Zr4Rh4SbAs3 [P-43m], -2.25% uniaxial strain along [001], other dimensions held
functional: HSE06
calculated VBM–CBM gap: 1.58 eV